PBE+U predicts that rhombohedral GdSmFe$_4$Co$_{13}$ in R3m, rhombohedral has a lattice constant a of 8.364 Å and a lattice constant c of 12.24 Å. DFT-PBEsol predicts that Ga2InP2As in Imm2 (-2.4% uniaxial strain along [100]) has a lattice constant a of 3.882 Å, a lattice constant b of 12.02 Å, a lattice constant c of 5.725 Å, a density of 4.864 g/cm³, a mean distance to the nearest neighbour of 2.402 Å and a shortest distance from In to its first shell of neighbours of 2.543 Å. DFT-PBEsol gives tetragonal In$_2$PAs in P$\bar{4}$m2, tetragonal a lattice constant a of 4.234 Å, a lattice constant c of 5.973 Å, a density of 5.203 g/cm³, a mean distance to the nearest neighbour of 2.577 Å, a shortest distance from In to its first shell of neighbours of 2.562 Å and a longest distance from In to its first shell of neighbours of 2.620 Å. DFT-PBE predicts that Li2TiMoO6 in P4/mmm has a lattice constant a of 3.852 Å, a lattice constant c of 7.736 Å, a density of 3.671 g/cm³, a mean distance to the nearest neighbour of 1.990 Å, a shortest distance from Li to its first shell of neighbours of 2.313 Å and a longest distance from Li to its first shell of neighbours of 2.313 Å.